Computed values

single Ru adatom on one layer of pseudomorphic Ir on Cu(111) by RPBE (remark: the same calculation in r2SCAN+rVV10 missed its lab check on metal adatoms; functionals disagree on its spin; the added element's arrangement is assumed) => adatom binding energy relative to the free atom (negative = bound) -4.515 eV
a single Al adatom on W(110) by GGA-PBEsol (remark: the same calculation in r2SCAN+rVV10 missed its lab check on metal adatoms) => adatom binding energy relative to the free atom (negative = bound) -4.317 eV
isolated Ru adatom on Ag(100) by RPBE (remark: the same calculation in r2SCAN+rVV10 missed its lab check on metal adatoms) => adatom binding energy relative to the free atom (negative = bound) -2.366 eV
isolated N adatom on Ta(110) by r2SCAN+rVV10 (remark: not checked against measurements) => adatom binding energy relative to the free atom (negative = bound) -8.328 eV
single Co adatom on clean Si(100)-p(2×2) with buckled dimers by HSE06+D3(BJ)//r2SCAN+rVV10 (remark: the same calculation in r2SCAN+rVV10 missed its lab check on metal adatoms; the adatom is metastable, as it's lower once it enters or rearranges the surface; it lies within the top layers, so is no ordinary adatom; D3's coefficients switch near this geometry) => adatom binding energy relative to the free atom (negative = bound) -1.921 eV
single Ru adatom on uncoated TaC(100) by rev-vdW-DF2 (remark: the same calculation in r2SCAN+rVV10 missed its lab check on metal adatoms) => adatom binding energy relative to the free atom (negative = bound) -5.193 eV
isolated Mo adatom on the clean (010) surface of NiSi (space group Pnma, shortest axis b) by RPBE (remark: the same calculation in r2SCAN+rVV10 missed its lab check on metal adatoms; the thin slab distorts; the surface is metastable, as it has a lower form) => adatom binding energy relative to the free atom (negative = bound) -4.987 eV
single Co adatom on Co(0001) with a 3:1 Co:Ge mixed surface layer by r2SCAN+rVV10 (remark: this method missed its lab check on metal adatoms; the added element's arrangement is assumed) => adatom binding energy relative to the free atom (negative = bound) -3.155 eV
adsorbed Mo monomer on a pseudomorphic Au double layer on Ru(0001) by RPBE (remark: the same calculation in r2SCAN+rVV10 missed its lab check on metal adatoms; the added element's arrangement is assumed) => adatom binding energy relative to the free atom (negative = bound) -2.845 eV
lone Co adatom on Ti-terminated TiN(111) with nothing else adsorbed by rev-vdW-DF2 (remark: the same calculation in r2SCAN+rVV10 missed its lab check on metal adatoms; the program warned about an electronic state; functionals disagree on its spin) => adatom binding energy relative to the free atom (negative = bound) -4.767 eV
single Ru adatom on Mo(110) with Ge in a quarter of its top layer by GGA-PBEsol (remark: the same calculation in r2SCAN+rVV10 missed its lab check on metal adatoms; the added element's arrangement is assumed) => adatom binding energy relative to the free atom (negative = bound) -6.468 eV
a single Cu adatom on two layers of pseudomorphic Rh on Ir(111) by RPBE (remark: the same calculation in r2SCAN+rVV10 missed its lab check on metal adatoms; the added element's arrangement is assumed) => adatom binding energy relative to the free atom (negative = bound) -2.626 eV